ScNi<sub>4</sub>Au (F-43m)
functional: r2SCAN
ρ<sub>calc</sub>: 10.23 g/cm³
E<sub>hull</sub> (compound itself excluded from the hull): -18 meV atom⁻¹
cohesive energy E<sub>c</sub>: 4.72 eV/atom
DOS at E<sub>F</sub>: 0.85 per eV per atom

MnSe (P-6m2)
functional: PBE
ρ<sub>calc</sub>: 5.76 g/cm³
E<sub>hull</sub> (compound itself excluded from the hull): 181 meV atom⁻¹
cohesive energy E<sub>c</sub>: 3.52 eV/atom
DOS at E<sub>F</sub>: 0.13 per eV per atom
measured: MnSe (Fm-3m): cohesive energy 680 kJ/mol (heats of formation); MnSe (cubic, Fm-3m): density 5.59 g/cm³ (288 K)